Simulation summary

We ran r2SCAN on NiAuAgIn (space group I-4m2) and found that its ΔHf is -0.02 eV/atom.

When SrCuO6I (space group P312, no. 149) (-0.75% uniaxial strain parallel to [1-100]) is calculated with HISS (remark: without LO-TO splitting), the maximum zone-center phonon frequency (no LO-TO splitting) is 781 cm-1.

We ran MACE-MPA-0 (machine-learned potential) on Mg2Ge2AsP3 (space group C2) and found that its polycrystalline transverse sound velocity is 2.652 km s⁻¹ and its θD^el is 312.0 K.

We ran SevenNet-0 (machine-learned potential) on Ga2Al3As5 (space group Cm, no. 8) (-1.6% uniaxial strain parallel to [100]) and found that its lowest zone-center optical phonon frequency (negative if imaginary) is 74.55 cm-1.

We ran MACE-MPA-0 (machine-learned potential) on BeZnSe2 (space group Pmc21, no. 26) and found that its ΔHf is -0.74 eV/atom.

We ran PET-OMat-S (machine-learned potential) on LaCdSi (space group P63/mmc, no. 194) and found that its atomic volume is 25.0 Å³/atom.

We ran PBEsol on YRhP (space group P-62m, no. 189) and found that its mean density of states in a window of roughly ±0.2 eV centred on EF is 0.690 states/eV per atom, its GH is 57.71 GPa, its VRH Young's modulus is 154.1 GPa, its elastic stiffness constant C11 is 203.3 GPa, its elastic stiffness constant C12 is 113.4 GPa and its elastic stiffness constant C13 is 135.0 GPa.

We ran HSE06 on In2Al2N3As (space group Pm, no. 6) and found that its mean density of states in a window of roughly ±0.4 eV centred on EF is 0.056 states/eV per atom and its maximum phonon frequency at Γ (simulation cell) is 638.7 cm-1.

We ran PBEsol on SbB3As4 (space group P-4m2, no. 115) and found that its atomic volume is 16.9 Å³/atom.

We ran rVV10 on CdI2-type NiO2 (remark: without LO-TO splitting) and found that its maximum zone-center phonon frequency (no LO-TO splitting) is 617 cm-1.

We ran MACE-MPA-0 (machine-learned potential) on Nb4Ag3 (space group P6/mmm, no. 191) and found that its atomic volume is 17.8 Å³/atom.

We ran r2SCAN on Zn2STe (space group P3m1, no. 156) (remark: without LO-TO splitting) and found that its maximum zone-center phonon frequency (no LO-TO splitting) is 328 cm-1.

We ran GW (G0W0@PBE) on CsSnP (space group R3m, no. 160) and found that its computed band-gap energy is 0.91 eV.

We ran HISS+SOC on Ta3In (space group P4/mmm, no. 123) (ε_biax = -2.4% in the (100) plane) and found that its atomic volume is 18.1 Å³/atom.

We ran PET-OMAD-S (machine-learned potential) on ScNbO4 (space group Pnc2) and found that its K0 is 156 GPa.

When SrFePtP2 (space group I-4m2, no. 119) is calculated with r2SCAN, the lowest zone-center optical phonon frequency (negative if imaginary) is 89.69 cm-1.

When Sn3SeS5 (space group R3, no. 146) (-1.5% uniaxial strain parallel to [11-20]) is calculated with DSH, the computed direct band gap is 2.489 eV.

We ran LDA on W2Ru2CN (space group Imm2, no. 44) (remark: doubtful: it includes the strain energy of another functional's geometry) and found that its ΔHf is 0.07 eV/atom.

We ran r²SCAN+SOC on LaPdZnSi2 (space group I-4m2, no. 119) (in the unit cell of LaPdZnGe2) and found that its computed band-gap energy is 0.00 eV.

We ran PET-OMat-S (machine-learned potential) on Ni2AuGa (space group P4/mmm, no. 123) (ε_biax = -2.4% in the (001) plane) and found that its lowest zone-center optical phonon frequency (negative if imaginary) is 88.43 cm-1.

We ran DD-RSH-CAM on CaMgTl2I6 (space group Pm, no. 6) and found that its computed band-gap energy is 4.14 eV.

We ran MACE-MPA-0 (machine-learned potential) on TaNbW2 (space group Imm2, no. 44) and found that its GH is 94.10 GPa, its VRH Young's modulus is 253.9 GPa, its VRH Poisson's ratio is 0.349, its polycrystalline longitudinal elastic wave velocity vl is 5.097 km s⁻¹, its polycrystalline transverse sound velocity is 2.453 km s⁻¹ and its θD^el is 319.1 K.

We ran rVV10 on Sn3SSe5 (space group R3, no. 146) and found that its GH is 17.25 GPa, its VRH Young's modulus is 44.45 GPa, its elastic stiffness constant C11 is 94.94 GPa, its elastic stiffness constant C12 is 28.71 GPa and its elastic stiffness constant C13 is 20.33 GPa.

When MgCd2Ge3As6 (space group C2) is calculated with r²SCAN+SOC, the ΔHf is -0.16 eV/atom.

When HfZrNbTe6 (space group P3m1, no. 156) (ε_biax = -1.6% in the (0001) plane) is calculated with rVV10, the lowest zone-center optical phonon frequency (negative if imaginary) is 19.95 cm-1.

We ran r²SCAN+D4 on Al2Se5 (space group I4/m, no. 87) (+2% uniaxial strain parallel to [100]) and found that its ε∞ (isotropic average) is 7.969 and its mean long-wavelength refractive index is 2.823.

We ran PBEsol on In3Al4P3As4 (space group R3m, no. 160) (remark: without LO-TO splitting) and found that its maximum zone-center phonon frequency (no LO-TO splitting) is 437 cm-1.

When HfZn3Ga3 (space group R-3m, no. 166) is calculated with r²SCAN+SOC, the atomic volume is 17.7 Å³/atom.

We ran PET-MAD-S 1.6 (machine-learned potential) on Cd7ZnTe8 (space group P3m1, no. 156) and found that its lowest zone-center optical phonon frequency (negative if imaginary) is 13.73 cm-1, its lattice thermal conductivity at 300 K, averaged over x, y and z is 3.366 W/(m·K), its phonon thermal conductivity perpendicular to the c-axis at 300 K is 3.397 W/(m·K), its lattice contribution to the c-axis thermal conductivity at 300 K is 3.305 W/(m·K) and its directionally averaged lattice thermal conductivity at 300 K without isotope scattering is 3.403 W/(m·K).

When RhAu2Zn4 (space group I4/mmm, no. 139) is calculated with PBEsol, the ΔHf is -0.28 eV/atom.

When BaPt4Cd (space group F-43m, no. 216) is calculated with r2SCAN, the mean density of states in a window of roughly ±0.2 eV centred on EF is 0.703 states/eV per atom.

We ran PET-OMAD-S (machine-learned potential) on Ru5Cu3 (space group P-6m2, no. 187) and found that its atomic volume is 12.8 Å³/atom.